a 5-layer stack of BN in Ab Bc Ab Ba Ac stacking (sites labeled bottom to top, uppercase for anions and lowercase for cations) was studied in rev-vdW-DF2 with spin-orbit coupling (remark: not checked against measurements), where its CBM energy at the M point referenced to the top-surface vacuum level equals -1.629 eV, its projected weight of the lowest-energy conduction band state on layer 1 from the bottom equals 3 %, its projected weight of the lowest-energy conduction band state on layer 2 from the bottom equals 29 %, its projected weight of the lowest-energy conduction band state on layer 3 from the bottom equals 33 %, its projected weight of the lowest-energy conduction band state on layer 4 from the bottom equals 26 % and its projected weight of the lowest-energy conduction band state on layer 5 from the bottom equals 9 %.
Within rev-vdW-DF2 with spin-orbit coupling, a 5-layer stack of MoS2 in AbA BcB CbC AcA CaC stacking (sites labeled bottom to top, uppercase for anions and lowercase for cations) (remark: not checked against measurements) is found to have a conduction band edge E_c at 0.53 of the Γ–K distance from the zone center, relative to the vacuum level on the upper side of -4.570 eV, a projected weight of the lowest-energy conduction band state on layer 1 from the bottom of 4 %, a projected weight of the lowest-energy conduction band state on layer 2 from the bottom of 12 %, a projected weight of the lowest-energy conduction band state on layer 3 from the bottom of 27 %, a projected weight of the lowest-energy conduction band state on layer 4 from the bottom of 41 % and a projected weight of the lowest-energy conduction band state on layer 5 from the bottom of 16 %.
a 5-layer stack of WS2 in AbA BcB AbA BcB CaC stacking (sites labeled bottom to top, uppercase for anions and lowercase for cations) was studied in rev-vdW-DF2 with spin-orbit coupling (remark: not checked against measurements), where its conduction band edge E_c at 0.53 of the Γ–K distance from the zone center, relative to the vacuum level on the upper side equals -4.479 eV, its projected weight of the lowest-energy conduction band state on layer 1 from the bottom equals 12 %, its projected weight of the lowest-energy conduction band state on layer 2 from the bottom equals 23 %, its projected weight of the lowest-energy conduction band state on layer 3 from the bottom equals 41 %, its projected weight of the lowest-energy conduction band state on layer 4 from the bottom equals 20 % and its projected weight of the lowest-energy conduction band state on layer 5 from the bottom equals 4 %.
Within r²SCAN+rVV10, a 5-layer stack of WSe2 in AbA BaB AcA CbC BcB stacking (sites lettered from the bottom, anions in capitals) (remark: not checked against measurements) is found to have a conduction band edge E_c at 0.53 of the Γ–K distance from the zone center, relative to the vacuum level on the upper side of -3.888 eV, a projected weight of the lowest-energy conduction band state on layer 1 from the bottom of 22 %, a projected weight of the lowest-energy conduction band state on layer 2 from the bottom of 41 %, a projected weight of the lowest-energy conduction band state on layer 3 from the bottom of 24 %, a projected weight of the lowest-energy conduction band state on layer 4 from the bottom of 10 % and a projected weight of the lowest-energy conduction band state on layer 5 from the bottom of 3 %.